## bare Ru(0001), RuO4 adsorbed on a full inhibitor layer of trimethylamine (bound by NMe3 → C3H8N* + ½ H2; 3.2 per nm²), less one molecule per cell,, 1.57 nm² cell, gas at 10 Pa
transition-state theory on optB88-vdW//r2SCAN+rVV10 results
remark: not checked against measurements; with estimated vibrations
log10 of the equilibrium fractional coverage by the intact molecule, ignoring reactions (250 °C): 0.0